First-principles data

## amorphous SiO₂ film surface with an areal OH density of 4.1/nm², reaction [C4H7O2]* + Hf(NMe2)4 → NMe2* + [C4H7O2]Hf(NMe2)3 (Hf(NMe2)4 = tetrakis(dimethylamido)hafnium) at a full inhibitor layer of butanoic acid (bound by nPrCOOH + OH* → C4H7O2* + H2O; 3.4 per nm²), less one molecule per cell,, 1.45 nm² cell, gas at 10 Pa
transition-state theory on HSE06-D3(BJ)//r2SCAN+rVV10 results
remark: not checked against measurements; a higher saddle may lie on the way; an unconfirmed saddle; one patch of a glass that a learned potential made; the by-product is still bonded; the slab has a lower form; with estimated vibrations
log10 of net reaction events per site per second at 150 °C, disregarding competing reactions: -11.3
log10 of net reaction events per site per second at 250 °C, disregarding competing reactions: -10.2
log10 of net reaction events per site per second at 350 °C, disregarding competing reactions: -9.4

## pristine TiN(100), reaction Ru(EtCp)2 → C14H17Ru* + H* (by C-H scission, on the surface's metal atoms; Ru(EtCp)2 = bis(ethylcyclopentadienyl)ruthenium) at a full inhibitor layer of isopropanol (bound by iPrOH → C3H7O* + ½ H2; 5.0 per nm²), less one molecule per cell,, 1.78 nm² cell, gas at 10 Pa
transition-state theory on rev-vdW-DF2//r2SCAN+rVV10 results
remark: not checked against measurements; assumes that the H is carried off; with estimated vibrations
log10 of net reaction events per site per second at 150 °C, disregarding competing reactions: -18.9
log10 of net reaction events per site per second at 250 °C, disregarding competing reactions: -15.5
log10 of net reaction events per site per second at 350 °C, disregarding competing reactions: -13.1

## Ru (0001), bare, reaction SiH3(NiPr2) → SiH3* + NiPr2* (SiH3(NiPr2) = (diisopropylamino)silane) at a full inhibitor layer of butanethiol (bound by BuSH → C4H9S* + ½ H2; 5.7 per nm²), 1.57 nm² cell, gas at 10 Pa
transition-state theory on optB88-vdW//r2SCAN+rVV10 results
remark: not checked against measurements; from a constrained structure, not a true saddle; the final products' energy is unknown; the inhibitors move aside, over an unknown barrier; with estimated vibrations
log10 of net reaction events per site per second at 150 °C, disregarding competing reactions: -63.5
log10 of net reaction events per site per second at 250 °C, disregarding competing reactions: -51.6
log10 of net reaction events per site per second at 350 °C, disregarding competing reactions: -43.4

## amorphous HfO2 with 6.7 OH per nm², reaction pyrrole → NC4H4* + H* (by N-H scission), 1.19 nm² cell, gas at 10 Pa
transition-state theory on r2SCAN+rVV10 results
remark: this method missed its lab check on sticking probabilities; a higher saddle may lie on the way; an approximate top, which may be no true saddle; one patch of a glass that a learned potential made; the product can fall back, so it assumes a further step that takes 1 s; with estimated vibrations
log10 of net reaction events per site per second at 150 °C, disregarding competing reactions: -4.3
log10 of net reaction events per site per second at 250 °C, disregarding competing reactions: -6.0
log10 of net reaction events per site per second at 350 °C, disregarding competing reactions: -7.1
log10 of net reaction events per site per second at 450 °C, disregarding competing reactions: -7.9

## Si(100)-(2×1) with H-Si-Si-H surface dimers (one H per dimer atom), reaction AcOH → C2H4O2* (in which the surface's Si-Si bond parts; AcOH = acetic acid), 1.18 nm² cell, gas at 10 Pa
transition-state theory on optB88-vdW//r2SCAN+rVV10 results
remark: r2SCAN+rVV10 missed its lab check on sticking probabilities; with estimated vibrations
log10 of net reaction events per site per second at 150 °C, disregarding competing reactions: -13.9
log10 of net reaction events per site per second at 250 °C, disregarding competing reactions: -11.2
log10 of net reaction events per site per second at 350 °C, disregarding competing reactions: -9.4
log10 of net reaction events per site per second at 450 °C, disregarding competing reactions: -8.3

## W (110), bare, reaction [C2H3O2]* + Hf(NEtMe)4 → NEtMe* + [C2H3O2]Hf(NEtMe)3* (Hf(NEtMe)4 = tetrakis(ethylmethylamido)hafnium) at a full inhibitor layer of acetic acid (bound by AcOH → C2H3O2* + ½ H2; 7.4 per nm²), less one molecule per cell,, 1.48 nm² cell, gas at 10 Pa
transition-state theory on r2SCAN+rVV10 results
remark: not checked against measurements; from a constrained structure, not a true saddle; the final products' energy is unknown; with estimated vibrations
log10 of net reaction events per site per second at 150 °C, disregarding competing reactions: -48.6
log10 of net reaction events per site per second at 250 °C, disregarding competing reactions: -40.7
log10 of net reaction events per site per second at 350 °C, disregarding competing reactions: -35.3

## Co (0001), bare, reaction Ru(EtCp)2 → Ru(EtCp)* + EtCp* (Ru(EtCp)2 = bis(ethylcyclopentadienyl)ruthenium) at a full inhibitor layer of butanal (bound by butanal → C4H7O* + ½ H2; 6.1 per nm²), less one molecule per cell,, 1.47 nm² cell, gas at 10 Pa
transition-state theory on rev-vdW-DF2//r2SCAN+rVV10 results
remark: not checked against measurements; from a constrained structure, not a true saddle; the final products' energy is unknown; the inhibitors move aside, over an unknown barrier; the reference layer relaxed to a lower form; with estimated vibrations
log10 of net reaction events per site per second at 150 °C, disregarding competing reactions: -83.5
log10 of net reaction events per site per second at 250 °C, disregarding competing reactions: -67.8
log10 of net reaction events per site per second at 350 °C, disregarding competing reactions: -57.1

## bare Cu(111), reaction AlMe2(OiPr) → AlMe(OiPr)* + Me* (AlMe2(OiPr) = isopropoxodimethylaluminium) at a full inhibitor layer of acetylacetone (enol) (bound by Hacac → C5H7O2* + ½ H2; 2.7 per nm²), 1.48 nm² cell, gas at 10 Pa
transition-state theory on r2SCAN+rVV10 results
remark: not checked against measurements; from a constrained structure, not a true saddle; the inhibitors move aside, over an unknown barrier; the product can fall back, so it assumes a further step that takes 1 s; the top may be a constrained point on the way into the layer; with estimated vibrations
log10 of net reaction events per site per second at 150 °C, disregarding competing reactions: -2.1
log10 of net reaction events per site per second at 250 °C, disregarding competing reactions: -0.8
log10 of net reaction events per site per second at 350 °C, disregarding competing reactions: -2.7

## amorphous Si₃N₄ surface with 4.3 NH₂ nm⁻² and 4.3 NH nm⁻², reaction N-H* + HfCl4 → N-HfCl3* + HCl at a full inhibitor layer of methanesulfonic acid (bound by MeSO3H + NH2* → CH3SO3* + NH3; 3.4 per nm²), less one molecule per cell,, 1.16 nm² cell, gas at 10 Pa
transition-state theory on ωB97M-V//r2SCAN+rVV10 results
remark: not checked against measurements; an unconfirmed saddle; its edge-sharing tetrahedra may be unusually reactive; one patch of a glass that a learned potential made; the slab has a lower form; with estimated vibrations
log10 of net reaction events per site per second at 150 °C, disregarding competing reactions: -1.1
log10 of net reaction events per site per second at 250 °C, disregarding competing reactions: 0.6
log10 of net reaction events per site per second at 350 °C, disregarding competing reactions: 0.4

## amorphous Si₂N₂O (1.7 NH₂/nm², 3.4 OH/nm², 3.4 NH/nm²), reaction O-H* + Ru(tmm)(CO)3 → O-Ru(CO)3(tmm·H)* (Ru(tmm)(CO)3 = tricarbonyl(trimethylenemethane)ruthenium) at a full inhibitor layer of (dimethylamino)trimethylsilane (bound by SiMe3(NMe2) + H* → SiC3H9* + C2H7N; 2.5 per nm²), less one molecule per cell,, 1.18 nm² cell, gas at 10 Pa
transition-state theory on ωB97M-V//r2SCAN+rVV10 results
remark: not checked against measurements; its edge-sharing tetrahedra may be unusually reactive; one patch of a glass that a learned potential made; the product can fall back, so it assumes a further step that takes 1 s; the slab has a lower form; with estimated vibrations
log10 of net reaction events per site per second at 150 °C, disregarding competing reactions: -21.3
log10 of net reaction events per site per second at 250 °C, disregarding competing reactions: -18.2
log10 of net reaction events per site per second at 350 °C, disregarding competing reactions: -17.4

## amorphous Al₂O₃ film surface with an areal OH density of 7.2/nm², reaction Mo(CO)6 → Mo(CO)5* + CO at a full inhibitor layer of HCOOH (bound by HCOOH + OH* → CHO2* + H2O; 4.5 per nm²), 1.11 nm² cell, gas at 10 Pa
transition-state theory on ωB97M-V//r2SCAN+rVV10 results
remark: not checked against measurements; from a constrained structure, not a true saddle; one patch of a glass that a learned potential made; the slab has a lower form; with estimated vibrations
log10 of net reaction events per site per second at 150 °C, disregarding competing reactions: -20.0
log10 of net reaction events per site per second at 250 °C, disregarding competing reactions: -16.1
log10 of net reaction events per site per second at 350 °C, disregarding competing reactions: -13.5

## bare C54-TiSi₂(001) slab, reaction [C4H9S]* + MoCl5 → Cl* + [C4H9S]MoCl4 at a full inhibitor layer of butanethiol (bound by BuSH → C4H9S* + H*; 5.1 per nm²), 1.57 nm² cell, gas at 10 Pa
transition-state theory on rev-vdW-DF2//r2SCAN+rVV10 results
remark: not checked against measurements; each molecule is taken to wait as the bound ion; from a constrained structure, not a true saddle; other bonds change too; the adsorbed precursor is ionized, so this holds only at about one per cell; the slab has a lower form; with estimated vibrations
log10 of net reaction events per site per second at 250 °C, disregarding competing reactions: -6.5
log10 of net reaction events per site per second at 400 °C, disregarding competing reactions: -5.6
log10 of net reaction events per site per second at 550 °C, disregarding competing reactions: -5.0

## AlN(0001) with three NH₂ and one NH₃ per four surface Al atoms, reaction Hacac → C5H7O2* + H* (Hacac = acetylacetone (enol)), 1.00 nm² cell, gas at 10 Pa
transition-state theory on r2SCAN+rVV10 results
remark: this method missed its lab check on sticking probabilities; from a constrained structure, not a true saddle; the polar slab has an unscreened field; the product can fall back, so it assumes a further step that takes 1 s; with estimated vibrations
log10 of net reaction events per site per second at 150 °C, disregarding competing reactions: -6.9
log10 of net reaction events per site per second at 250 °C, disregarding competing reactions: -8.1
log10 of net reaction events per site per second at 350 °C, disregarding competing reactions: -8.8
log10 of net reaction events per site per second at 450 °C, disregarding competing reactions: -9.4

## amorphous TiO₂ film surface with an areal OH density of 4.1/nm², reaction O-[C4H12NSi]* + Hf(NMe2)4 → O-Hf(NMe2)3* + [C4H12NSi]NMe2* (Hf(NMe2)4 = tetrakis(dimethylamido)hafnium) at a full inhibitor layer of bis(dimethylamino)dimethylsilane (bound by SiMe2(NMe2)2 + H* → SiC4H12N* + C2H7N; 2.0 per nm²), 1.46 nm² cell, gas at 10 Pa
transition-state theory on optB88-vdW//r2SCAN+rVV10 results
remark: not checked against measurements; from a constrained structure, not a true saddle; one patch of a glass that a learned potential made; the product can fall back, so it assumes a further step that takes 1 s; the true top may be higher; with estimated vibrations
log10 of net reaction events per site per second at 150 °C, disregarding competing reactions: -7.8
log10 of net reaction events per site per second at 250 °C, disregarding competing reactions: -9.9
log10 of net reaction events per site per second at 350 °C, disregarding competing reactions: -11.4

## amorphous Ta2O5 with 4.7 OH per nm², reaction O-H* + Hf(NMe2)4 → O-Hf(NMe2)3* + HNMe2 (Hf(NMe2)4 = tetrakis(dimethylamido)hafnium) at a full inhibitor layer of trimethoxy(propyl)silane (bound by Si(nPr)(OMe)3 + H* → SiC5H13O2* + CH4O; 1.6 per nm²), less one molecule per cell,, 1.27 nm² cell, gas at 10 Pa
transition-state theory on optB88-vdW//r2SCAN+rVV10 results
remark: not checked against measurements; a higher saddle may lie on the way; an unconfirmed saddle; one patch of a glass that a learned potential made; the slab has a lower form; with estimated vibrations
log10 of net reaction events per site per second at 150 °C, disregarding competing reactions: 4.1
log10 of net reaction events per site per second at 250 °C, disregarding competing reactions: 4.1
log10 of net reaction events per site per second at 350 °C, disregarding competing reactions: 3.2

## amorphous MoO₃ with an OH density of 4.1 nm⁻², as a model of native Mo oxide, reaction MoCl5 → MoCl4* + Cl* at a full inhibitor layer of 3-hexyne (bound by hexyne + H* → C6H11*; 2.7 per nm²), 1.46 nm² cell, gas at 10 Pa
transition-state theory on HSE06-D3(BJ)//r2SCAN+rVV10 results
remark: not checked against measurements; a product has no bond to the surface, and might desorb; a surface atom is drawn up, over an unknown barrier; an unconfirmed saddle; its electronic state is in doubt; may be too low, as electrons probably enter the slab's coarsely sampled conduction band; one patch of a glass that a learned potential made; the product can fall back, so it assumes a further step that takes 1 s; with estimated vibrations
log10 of net reaction events per site per second at 250 °C, disregarding competing reactions: -0.9
log10 of net reaction events per site per second at 400 °C, disregarding competing reactions: -3.9
log10 of net reaction events per site per second at 550 °C, disregarding competing reactions: -5.8